First-principles data

r²SCAN+rVV10 predicts that the CuPd(110)–LaAlO₃(101̄4) (rhombohedral perovskite structure) interface (remark: this method failed a lab check: a work of adhesion's change between two substrates) has a work of separation of 1.43 J/m², a work of adhesion (at most twice the metal's surface energy) of 1.43 J/m² and a contact angle of 106 degrees.
r²SCAN+rVV10 gives a Sc(0001) contact to 1L Bi₂Se₃ (remark: the sheet didn't stay whole) a unrelaxed work of separation of 5.77 J/m², a spacing of 1.79 Å, a work function of the contact of 3.75 eV and a change of vacuum level on adding the sheet of 1.35 eV.
r²SCAN+rVV10 with HSE06 band edges predicts that Fd-3m La2Hf2O7(110) on R-3m Sb2Te2Se(0001) has a valence offset (film less substrate) of -1.75 eV and a conduction offset (film less substrate) of 3.94 eV.
r²SCAN+rVV10 with HSE06 band edges predicts that monoclinic TaAs₂(201̄)/tetragonal CaO₂(001) (remark: this method failed a lab check: a barrier's change between two metals on one substrate) has an electron barrier of 3.40 eV and a hole barrier of 1.71 eV.
r²SCAN+rVV10 gives 1L-ZrSe₂/1L-GaSe a binding energy of 13.0 meV/Å², a spacing of 3.47 Å and an interface dipole of 0.117 eV.
r²SCAN+rVV10 gives a palmierite-type Ba₃P₂O₈(0001)/orthorhombic SiSe₂(100) stack a work of separation of 0.153 J/m², a shortest distance across of 3.56 Å and an interface dipole of -0.0887 eV.
a learned potential, quasi-harmonic to first order, on a structure that the potential relaxed and DFT didn't gives Ti2NbB4 (Imm2) a thermal expansion along c at 300 K by a learned potential of 4.7 10⁻⁶/K.
r²SCAN+rVV10 gives a rhombohedral Bi₄Se₃(0001)/rhombohedral MoS₂(0001) stack a shortest distance across of 3.44 Å and an interface dipole of -0.351 eV.
r²SCAN+rVV10 gives an orthorhombic Pd₂B(101)/tetragonal TiAl(101) stack a work of separation of 4.08 J/m², a shortest distance across of 2.31 Å and a contact potential of 0.704 eV.
r²SCAN+rVV10 predicts that 1L-PtSTe/1L-WSSe has a binding energy of 16.0 meV/Å², a spacing of 3.74 Å and an interface dipole of -0.00913 eV.
r²SCAN+rVV10 gives a cubic LaRh₂(110)/rhombohedral BiFeO₃(112̄0) stack (remark: this method failed a lab check: work of separation) a work of separation of 2.96 J/m².
r²SCAN+rVV10 with HSE06 band edges gives the Sn(100)–CaSnO₃(001) (orthorhombic perovskite structure) interface an electron barrier of 0.743 eV.
HSE06+SOC predicts that the ZnₓCd₁₋ₓSe (x = 0.0625)–CdₓMg₁₋ₓSe (x = 0.5625) heterointerface, (001) orientation, at the in-plane lattice constant of Zn₀.₁₂₅Cd₀.₈₇₅Se has an electron barrier from the first layer into the second of 0.466 eV, a hole barrier from the first layer into the second of 0.332 eV, a computed first layer's gap of 1.41 eV and a computed second layer's gap of 2.21 eV.
r²SCAN+rVV10 gives Pnma MoGe2(100) on P4/mmm TiAl(101) a work of separation of 3.26 J/m², a shortest distance across of 2.43 Å and a contact potential of 0.499 eV.
r²SCAN+rVV10 with HSE06 band edges gives orthorhombic Ca₂SnO₄(010)/monoclinic ScAl₃N₄(010) [wurtzite (11-20)] a valence offset (film less substrate) of -2.27 eV and a conduction offset (film less substrate) of -2.84 eV.
r²SCAN+rVV10 with HSE06 band edges predicts that orthorhombic Cu₂SnTe₃(101)/emplectite BiCuS₂(001) (remark: this method failed a lab check: a barrier's change between two metals on one substrate) has an electron barrier of 0.0261 eV and a hole barrier of 1.18 eV.
r²SCAN+rVV10 gives P4/mcc NbTe4(100) on P63/mmc MoS2(0001), fit 2 a shortest distance across of 3.40 Å and an interface dipole of -0.150 eV.
r²SCAN+rVV10 predicts that F-43m AlAs(110) on Fm-3m Tl2PtCl6(110) has a work of separation of 0.601 J/m², a shortest distance across of 2.24 Å and an interface dipole of -0.571 eV.
r²SCAN+rVV10 predicts that 1L-WSeS/1L-ZrSe₂ has a binding energy of 15.6 meV/Å², a spacing of 3.39 Å and an interface dipole of -0.0496 eV.
r²SCAN+rVV10 with HSE06 band edges gives cubic YNiBi(110)/cubic GaAs(110) a valence offset (film less substrate) of 0.558 eV and a conduction offset (film less substrate) of -0.528 eV.
an estimate of the branch point (r²SCAN) gives AsCa₃N (Pnma, No. 62) a height of the branch point above the valence-band top of 0.70 eV.
r²SCAN+rVV10 predicts that Fm-3m Al(100) on I-42d CaGeN2(001) has a shortest distance across of 1.91 Å and an interface dipole of 1.16 eV.
DD-r²SCANH with spin-orbit coupling gives silver copper gallium selenide (AgCuGa₂Se₄) (I4̄, No. 82) a computed band gap of 1.2 eV.
r²SCAN+rVV10 predicts that Fm-3m NbN(100) on Cmcm TiSi2(001), fit 2 has a work of separation of 1.86 J/m², a shortest distance across of 2.16 Å and a contact potential of -1.34 eV.